formula & system & functional & remark & result \\
\hline
hydroxylated α-Al$_2$O$_3$(0001) (15.3 bridging OH/nm²) & band of the scissor of CH2 bonded to two C (mixed with the antisymmetric deformation of CH3 bonded to C; one mode per cell) at the reacting site after the step O-H* + Si(nPr)Cl3 → O-Si(nPr)Cl2* + HCl, 1.4 nm² supercell & r²SCAN+rVV10 & the product may have lower forms & contribution of the assigned motion to the band 50 % \\
amorphous In-Ga oxide (In:Ga = 1:2) & O atom (of a hydroxyl; neighbours Ga at 1.87 Å (which has 4 O), Ga at 2.20 Å (5 O), Ga at 2.31 Å (5 O); H at 1.008 Å; 1.01 Å from the defect) at interstitial H (charge +1; as a hydroxyl; nearest metals Ga at 2.2 Å, Ga at 2.4 Å, Ga at 2.7 Å, Ga at 2.7 Å and Ga at 2.8 Å) & r²SCAN with half a core hole & such values missed their lab check; a learned potential made the glass; includes a lasting rearrangement of the glass & defect-induced shift of the same atom's O K-edge onset 1.36 eV; shift in the center of gravity of the O K-edge absorption relative to the same atom without the defect 1.23 eV \\
rock-salt MgO & nitrogen replacing oxygen neighboring sodium replacing magnesium, charge +1, spin 1/2, about Cs symmetry, nucleus: Mg with 5 O at 1.92 to 2.17 Å and 1 N at 1.96 Å, 1.96 Å from the atom with the most spin & HSE & this charge is never the stable one & ²⁵Mg quadrupolar coupling constant C$_Q$ 12.5 MHz; nuclear quadrupole coupling asymmetry η 0.57; spin density integrated over the atom's Voronoi cell -0.003 electrons; net s-electron spin within the atom's projector augmented-wave sphere -0.001 electrons; p-orbital spin population in the atom's PAW sphere -0.002 electrons; d-orbital spin population in the atom's PAW sphere -0.001 electrons \\
gas-phase reaction of SiH$_2$(CH$_3$)(N(CH$_3$)$_2$) and AlH$_3$ yielding SiH$_3$N(CH$_3$)$_2$ and AlH$_2$(CH$_3$) & - & ωB97M-V//ωB97X-D3(BJ) & - & Eckart tunnelling factor κ at 100 °C for the highest TS 1; Eckart tunnelling factor κ at 200 °C for the highest TS 1; Eckart tunnelling factor κ at 300 °C for the highest TS 1; Eckart tunnelling factor κ at 400 °C for the highest TS 1 \\